Calculations on monoclinic C₆H₁₃O₃P (P2₁/m) with r²SCAN+rVV10 yield a Bader volume averaged over C sites of 8.4 Å^3, a Bader volume averaged over H sites of 6.0 Å^3, a Bader volume averaged over P sites of 3.5 Å^3 and a Bader volume averaged over O sites of 17.7 Å^3.

Calculations on Sr2Ca3Si7 (P-62m) with r2SCAN yield a Bader volume averaged over Sr sites of 20.7 Å^3, a Bader volume averaged over Ca sites of 14.5 Å^3 and a Bader volume averaged over Si sites of 28.0 Å^3.

Calculations on rhombohedral ZnHf(SO₄)₃ (R3c) with r2SCAN yield a Bader volume averaged over Zn sites of 8.3 Å^3, a Bader volume averaged over Hf sites of 10.0 Å^3, a Bader volume averaged over S sites of 3.5 Å^3 and a Bader volume averaged over O sites of 16.2 Å^3.

Calculations on monoclinic Cs₂Cu₂AuI₆ (C2/m) with r²SCAN+rVV10 yield a Bader volume averaged over Cs sites of 39.5 Å^3, a Bader volume averaged over Cu sites of 16.7 Å^3, a Bader volume averaged over Au sites of 26.4 Å^3 and a Bader volume averaged over I sites of 45.3 Å^3.

Calculations on tetragonal SrCe₂Se₂F₄ (I4/mmm) with r2SCAN yield a Bader volume averaged over Sr sites of 15.9 Å^3, a Bader volume averaged over Ce sites of 18.9 Å^3, a Bader volume averaged over Se sites of 29.2 Å^3 and a Bader volume averaged over F sites of 14.0 Å^3.

Calculations on orthorhombic CsHgAlF₆ (Imma) with r2SCAN yield a Bader volume averaged over Cs sites of 35.7 Å^3, a Bader volume averaged over Hg sites of 18.1 Å^3, a Bader volume averaged over Al sites of 3.0 Å^3 and a Bader volume averaged over F sites of 14.5 Å^3.

With r2SCAN, we obtain for monoclinic RhTi₂Te₄ (C2/m) a Bader volume averaged over Rh sites of 17.8 Å^3, a Bader volume averaged over Ti sites of 11.5 Å^3 and a Bader volume averaged over Te sites of 31.2 Å^3.

With r²SCAN+rVV10, we obtain for orthorhombic LiSrPaSe₄ (Imma) a Bader volume averaged over Li sites of 4.1 Å^3, a Bader volume averaged over Sr sites of 19.0 Å^3, a Bader volume averaged over Pa sites of 20.6 Å^3 and a Bader volume averaged over Se sites of 36.9 Å^3.

With r2SCAN, we obtain for triclinic Cu₂NiPSe₄ (P1) a Bader volume averaged over Cu sites of 14.8 Å^3, a Bader volume averaged over Ni sites of 14.3 Å^3, a Bader volume averaged over P sites of 17.0 Å^3 and a Bader volume averaged over Se sites of 25.2 Å^3.

With r2SCAN, we obtain for Ba3Fe2O5Te (P4/mmm) a Bader volume averaged over Ba sites of 23.2 Å^3, a Bader volume averaged over Fe sites of 9.2 Å^3, a Bader volume averaged over O sites of 13.2 Å^3 and a Bader volume averaged over Te sites of 42.5 Å^3.

Calculations on LaMnGa3 (I-4m2) with r2SCAN yield a Bader volume averaged over La sites of 23.0 Å^3, a Bader volume averaged over Mn sites of 15.9 Å^3 and a Bader volume averaged over Ga sites of 20.4 Å^3.

With r2SCAN, we obtain for Mg3Ni2Si (Fd-3m) a Bader volume averaged over Mg sites of 6.8 Å^3, a Bader volume averaged over Ni sites of 25.2 Å^3 and a Bader volume averaged over Si sites of 17.7 Å^3.

Calculations on monoclinic LaAuBi (C2/m) with r²SCAN+rVV10 yield a Bader volume averaged over La sites of 23.7 Å^3, a Bader volume averaged over Au sites of 26.1 Å^3 and a Bader volume averaged over Bi sites of 33.0 Å^3.

Calculations on tetragonal Mg₅Hf (P4/mmm) with r2SCAN yield a Bader volume averaged over Mg sites of 18.2 Å^3 and a Bader volume averaged over Hf sites of 41.0 Å^3.

Calculations on orthorhombic LaNi₂In₅ (Immm) with r2SCAN yield a Bader volume averaged over La sites of 25.3 Å^3, a Bader volume averaged over Ni sites of 17.1 Å^3 and a Bader volume averaged over In sites of 22.5 Å^3.

Calculations on tetragonal Sr₂Rh₃CuAs₄ (P-4m2) with r2SCAN yield a Bader volume averaged over Sr sites of 17.5 Å^3, a Bader volume averaged over Rh sites of 19.5 Å^3, a Bader volume averaged over Cu sites of 14.5 Å^3 and a Bader volume averaged over As sites of 20.1 Å^3.

With r²SCAN+rVV10, we obtain for monoclinic K₂Ce₂PuSe₆ (C2/m) a Bader volume averaged over K sites of 22.4 Å^3, a Bader volume averaged over Ce sites of 20.6 Å^3, a Bader volume averaged over Pu sites of 21.2 Å^3 and a Bader volume averaged over Se sites of 40.6 Å^3.

With r2SCAN, we obtain for Pd7AuGa2 (I4/mmm) a Bader volume averaged over Pd sites of 17.1 Å^3, a Bader volume averaged over Au sites of 17.9 Å^3 and a Bader volume averaged over Ga sites of 11.2 Å^3.

With r²SCAN+rVV10, we obtain for monoclinic Rb₃KAu₂Bi₂ (Pm) a Bader volume averaged over Rb sites of 31.2 Å^3, a Bader volume averaged over K sites of 25.0 Å^3, a Bader volume averaged over Au sites of 37.6 Å^3 and a Bader volume averaged over Bi sites of 51.9 Å^3.

Calculations on monoclinic Ag₄Au₃ (C2/m) with r2SCAN yield a Bader volume averaged over Ag sites of 16.7 Å^3 and a Bader volume averaged over Au sites of 19.2 Å^3.

Calculations on rhombohedral Na₄U₃MoN₈ (R-3m) with r2SCAN yield a Bader volume averaged over Na sites of 8.7 Å^3, a Bader volume averaged over U sites of 15.8 Å^3, a Bader volume averaged over Mo sites of 14.4 Å^3 and a Bader volume averaged over N sites of 16.0 Å^3.

With r2SCAN, we obtain for orthorhombic Ba₆Tl₅ (Immm) a Bader volume averaged over Ba sites of 34.5 Å^3 and a Bader volume averaged over Tl sites of 51.5 Å^3.

With r²SCAN+rVV10, we obtain for monoclinic CeAcN₂I (P2₁/m) a Bader volume averaged over Ce sites of 20.1 Å^3, a Bader volume averaged over Ac sites of 25.8 Å^3, a Bader volume averaged over N sites of 16.8 Å^3 and a Bader volume averaged over I sites of 49.6 Å^3.

With r2SCAN, we obtain for SrBOF3 (P21/c) a Bader volume averaged over Sr sites of 16.5 Å^3, a Bader volume averaged over B sites of 1.1 Å^3, a Bader volume averaged over O sites of 13.2 Å^3 and a Bader volume averaged over F sites of 12.9 Å^3.